{"formula": "Mg2Y2Rh4SnSi3", "sg": "P-1", "case": "P-1 order with 42% unlike pairs", "xc": "HISS", "remark": "doubtful: it includes the strain energy of another functional's geometry", "energy relative to the Cm ordering [meV atom⁻¹]": -5.920}